Simulation summary

BiSbI6, sheet; PBE+D3(BJ); CBM depth below vacuum: 3.9 eV
fcc Ni, FM state; PBEsol (remark: doubtful: the average over energy may be far from the value at the Fermi level itself, and can even change the other way); density of states within about 0.4 eV of the Fermi energy: 1.513 states/eV per atom; spin polarization ratio near the Fermi energy: -67.44 %
Ni7PdGe4Si4 [Pm], +1.5% (001) biaxial strain; PBE; V/N: 14 Å3/atom
PtAg3 [Pm-3m], +2.25% (001) biaxial strain; PBE; avg. Fermi velocity vF: 8.721 10⁵ m/s
NbHfN2 [P-6m2]; SevenNet-0 (machine-learned potential); V/N: 11 Å3/atom
Bi3SbTe6, nanosheet; LAK (remark: doubtful); CBM depth below vacuum: 4.0 eV
NiAs-type MoN [P6_3/mmc], +2.25% (0001) biaxial strain; PBEsol; length of lattice vector a: 2.889 Å; c-axis lattice parameter: 5.571 Å; density: 9.067 g/cc; average nearest-neighbor distance ⟨dNN⟩: 2.173 Å; d_min(N–first shell): 2.173 Å; longest N–neighbour distance in the first coordination sphere: 2.173 Å [experiment: unstrained MoN (hexagonal): density 9.18 g/cm³ (theoretical density)]
HfSiC2 [P3m1]; LDA; effective mass of electrons: 0.34 m_0